DFT results

Within rev-vdW-DF2, a neutral Au-on-Ga antisite in Sr2Au3Ga [Pmm2] (24-atom cell, from the pure elements) (remark: doubtful: it includes the strain energy of another functional's geometry) is found to have a formation energy E_f of -0.08 eV. Within DFT (r2SCAN), a sheet of Sn3TeSe8 [R-3m] (2 layers) is found to have a calculated energy band gap of 0.32 eV. magnesium iron fluoride (MgFeF₄) [C2/c] was studied in hybrid DFT (HSE06), where its calculated E_LUMO − E_HOMO equals 3.999 eV and its largest single-site spin moment (m_max) equals 3.601 μB. Zn₄CdSe₂Te₃ [Cm] was studied in HISS, where its calculated Eg^dir equals 2.112 eV. Pt at the Ga position in chalcopyrite silver gallium sulfide [I4̄2d] (1 in every 8 substituted) was studied in hybrid DFT (HSE06) (remark: doubtful: the run may have ended in a false, metastable or unconverged electronic or spin state), where its calculated largest energy gap near the Fermi level equals 0.772 eV, its calculated E_LUMO − E_HOMO equals 0.000 eV, its total magnetization of the cell equals 1 μB and its largest single-site spin moment (m_max) equals 0.449 μB. Measurements on undoped AgGaS2 (I-42d) find a band gap of 2.6 eV. The (110) face of CaMgAuIn intermetallic [C2/m] (12.4 Å thin film) was studied in DFT (LDA), where its E_vac − EF equals 4.06 eV. Au₄Y₄Si₃Ge [Cm] was studied in PET-OMAD-S (machine-learned potential), where its bulk modulus K equals 96 GPa. A neutral N interstitial in K2ZrTaO6 [Fm-3m] (30-atom cell) was studied in DFT (PBEsol), where its DOS within ~0.4 eV of EF equals 0.110 states/eV per atom. Vanadium at the Pt position (site 3 of 3) in a sheet of ordered PtS₁.₅Se₀.₅ (1 in every 12 substituted) was studied in DFT (r2SCAN), where its unit cell dimension a equals 3.561 Å, its lattice parameter b equals 12.34 Å, its thickness between the outermost atoms equals 3.002 Å, its mean distance between the dopant and its 6 nearest neighbours equals 2.455 Å and its relative variation of the area per atom equals -0.779 %. Within hybrid DFT (HSE06), In at the Zn position in cadmium mercury zinc telluride (CdHg₂ZnTe₄) [P4̄2m] (1 in every 4 substituted) is found to have a calculated largest energy gap near the Fermi level of 0.593 eV and a calculated E_LUMO − E_HOMO of 0.000 eV. Neutral Ge on the Sn site (site 2 of 2) in ordered Sn₀.₆Ge₀.₄Se₂ [P1̄] (30 atoms per supercell, pure elements as reference) was studied in rVV10, where its formation energy E_f equals 0.76 eV. Cu at the Cr position in chromium rhodium arsenide (CrRhAs) [P31m] (1 in every 9 substituted) was studied in SevenNet-0 (machine-learned potential) (remark: not the ground state), where its substitutional energy equals 0.17 eV. Within DFT (r2SCAN), Fe2Co [P-3m1] is found to have a unit cell dimension a of 4.009 Å, a c-axis lattice parameter of 4.922 Å, a mass density of 8.271 g cm⁻³, an average nearest-neighbor distance ⟨dNN⟩ of 2.455 Å and a shortest nearest-neighbor distance of 2.454 Å. Within HSE03, the (110) face of manganese cobalt antimonide (Mn₂CoSb) [F4̄3m] (4.2 Å thin film) is found to have a calculated energy band gap of 0.00 eV. Within hybrid DFT (HSE06), Cd at the Sb position (5-fold site) in lanthanum platinum nickel antimonide (La₂PtNi₄Sb₃) [C222] (1 in every 9 substituted) is found to have a DOS within ~0.4 eV of EF of 0.428 states/eV per atom. Ga4TeSe3 [P63mc] was studied in DFT (LDA), where its calculated largest energy gap near the Fermi level equals 0.437 eV and its calculated E_LUMO − E_HOMO equals 0.437 eV.